{"formula": "diamond cubic Si", "sg": "Fd-3m", "case": "Cd on Si's site", "xc": "DD-RSH-CAM", "remark": "a charge may not be stable", "lowest stable net charge [e]": -2}
{"formula": "hydroxylated α-Al2O3(0001), with 15.3 bridging OH per nm²", "case": "reaction (O)2Al(OiPr)* + H2O → (O)2Al(OH)* + iPrOH (co-reactant's ligand exchange; following O-H* + AlMe2(OiPr) → O-AlMe(OiPr)* + CH4 and then O-H* + O-AlMe(OiPr)* → (O)2Al(OiPr)* + CH4; the grafted Al is bonded to one Al, two O and one OH of the surface), 1.37 nm² cell", "xc": "HSE06-D3(BJ)//r2SCAN+rVV10", "remark": "r2SCAN+rVV10 missed its lab check on barriers", "activation energy from the adsorbed state [eV]": 0.63, "TS energy vs. separated reactants [eV]": -0.09, "activation energy of the reverse reaction starting from the adsorbed products [eV]": 0.38, "overall activation energy, largest rise from any state to a later one, with desorption included [eV]": 0.92}
{"formula": "OH-terminated SiO₂(101) (α-cristobalite, single silanols, 4.9 OH nm⁻²)", "case": "etch step (*O)2Si(OH)2 + H2O(g) → (*O)Si(OH)3 + *OH (H2O breaking the Si-O back bond; once the site has reacted with 1 H2O), cell area 1.63 nm²", "xc": "r2SCAN+rVV10", "remark": "charges from the smooth valence density", "q_Bader(TS) summed over the atoms from the gas [e]": -0.05, "Σq_Bader (gas-derived atoms, products adsorbed) [e]": -0.07}
{"formula": "the gas-phase dissociative ionization e⁻ + Ca(allyl)2 → Ca(allyl)⁺ + allyl + 2 e⁻", "xc": "CCSD(T)//ωB97X-D3(BJ)", "remark": "not checked against measurements", "thermodynamic threshold energy at 0 K [eV]": 7.88}
{"formula": "β-Si₃N₄(0001) with NH₂ and NH coverages of 6.0 and 6.0 nm⁻²", "case": "etch step (*N)2SiF2 + HCOOH(g) → (*N)SiF2(OCHO) + *NH (HCOOH breaking the Si-N back bond; once the site has reacted with 1 HF; the site also has a dative bond to *NH2), cell area 1.50 nm²", "xc": "r2SCAN+rVV10", "remark": "other bonds change too", "change in outward dipole moment per cell from the initial surface to the adsorbed products [e Å]": -0.13}
{"formula": "clean a-InGaZnO₄ slab", "case": "O atom (bonded to C and Si; O-C 1.41 Å, O-Si 1.69 Å) of intact adsorbed Si(OEt)4, areal coverage of 0.86 per square nanometer", "xc": "HSE06 ΔSCF on r2SCAN+rVV10 geometries", "remark": "not checked against measurements; one small patch, and a learned potential made the glass; at best metastable, as a reacted form is lower", "ΔBE(O 1s) vs. O bonded to C and Si in TEOS(g) [eV]": -0.44}
{"formula": "GaN (gallium nitride)", "case": "pair made of interstitial fluorine and interstitial fluorine, charge -1, spin 1/2, about Cs symmetry, nucleus: Ga with 4 N at 1.90 to 1.97 Å, 1.9 Å from the atom with the most spin, mean of 2 alike", "xc": "DD-PBE0 on HSE06 geometries", "remark": "the isotropic part lacks core polarization", "Fermi contact term for ⁶⁹Ga [MHz]": -85.1, "axial hyperfine coupling constant b of ⁶⁹Ga (with A∥ = a + 2b) [MHz]": -1.67}
{"formula": "clean Cu(111)", "case": "reaction [C5H9O2]* + Hf(NMe2)4 → NMe2* + [C5H9O2]Hf(NMe2)3* (Hf(NMe2)4 = tetrakis(dimethylamido)hafnium) at a full inhibitor layer of pivalic acid (bound by tBuCOOH → C5H9O2* + ½ H2; 3.4 per nm²), surface cell area 1.48 nm²", "xc": "r2SCAN+rVV10", "remark": "not checked against measurements", "ΔE, separated reactants → adsorbed products [eV]": -0.29}